Computed values

When Cs2Mg2PtTiSb2O12 [P312] is calculated with r2SCAN, the ΔHf is -2.08 eV/atom.
When CaHf4Mo4Sn3B12 [P-3m1] is calculated with PBEsol, the ΔHf is -0.70 eV/atom.
We ran HSEsol on Ag16Mg7PdSi8Se32 [P-42m] and found that its ΔHf is -0.57 eV/atom.
We ran r2SCAN on Nb3V5O20 [P4] and found that its ΔHf is -2.65 eV/atom.
When Li2CoN [P4/mmm] is calculated with r2SCAN, the ΔHf is -0.35 eV/atom.
When PZT 40/60 (Pb5Zr2Ti3O15) [Pmm2] is calculated with HSE06, the ΔHf is -2.43 eV/atom.
When Bi13O20 [P23] is calculated with HSE06, the ΔHf is -1.06 eV/atom.
When NaSrZnSiC6 [P3m1] is calculated with r2SCAN, the ΔHf is -0.16 eV/atom.
We ran r2SCAN on TbIrGa [Pnma] and found that its ΔHf is -0.96 eV/atom.
When Sr2Cu3NbO6 [P63/mcm] is calculated with r2SCAN, the ΔHf is -2.14 eV/atom.
When BaHf6Ta2Sb4S24 [P1] is calculated with r2SCAN, the ΔHf is -1.28 eV/atom.
We ran r2SCAN on WReSi4 [Cmmm] and found that its ΔHf is -0.26 eV/atom.
We ran r2SCAN+rVV10 on Bi4Mo2O11(O2) [P1] and found that its ΔHf is -1.62 eV/atom.
When La3CuSnSe3 [Cc] is calculated with r2SCAN, the ΔHf is -1.64 eV/atom.
When BaZn(PO4)F [P1] is calculated with r2SCAN, the ΔHf is -2.79 eV/atom.
We ran r2SCAN+U on Al2VO4 [P4_122] and found that its ΔHf is -3.02 eV/atom.
We ran PBE0 on Y3ScO6 [R-3] and found that its ΔHf is -3.75 eV/atom.
We ran r2SCAN on Co3Cu5C [P-3m1] (no spin) and found that its ΔHf is 0.28 eV/atom.
We ran r2SCAN+rVV10 on SnGe2Si [I-42d] and found that its ΔHf is 0.04 eV/atom.
When LiCdBeGaO4 [Pc] is calculated with r2SCAN, the ΔHf is -2.11 eV/atom.
When ZnGeAs2 [Pmc21] is calculated with r2SCAN, the ΔHf is -0.20 eV/atom. Experimentally, ZnGeAs2 (I-42d) has a formation enthalpy of -73.2 kJ/mol.
When InGa2AlO6 [P2_1/m] is calculated with r2SCAN, the ΔHf is -2.30 eV/atom.
We ran r2SCAN on Ca2Sc2O5 [Cmcm] and found that its ΔHf is -3.56 eV/atom.
We ran r2SCAN on TlPdSe2 [Cmcm] and found that its ΔHf is -0.32 eV/atom.
When HgMo2Te4 [P-3m1] is calculated with r2SCAN+rVV10, the ΔHf is -0.25 eV/atom.
We ran r2SCAN on ThPa3NbV4Si3O28 [P1] and found that its ΔHf is -3.10 eV/atom.
When ZnBeSe2 [P3m1] is calculated with r2SCAN, the ΔHf is -0.85 eV/atom.
We ran r2SCAN on MgAu2HfO4 [P2/c] and found that its ΔHf is -2.14 eV/atom.
When ScSeCl [Pmmn] is calculated with r2SCAN+D4, the ΔHf is -2.20 eV/atom.
We ran r2SCAN+U+rVV10 on vanadium dioxide fluoride (VO2F) [P2_1/c] and found that its ΔHf is -2.44 eV/atom.
When Ir2Ga [Pmm2] (no spin) is calculated with r2SCAN, the ΔHf is -0.25 eV/atom.
When diniobium trioxide (Nb2O3) [C2/c] is calculated with r2SCAN, the ΔHf is -2.40 eV/atom.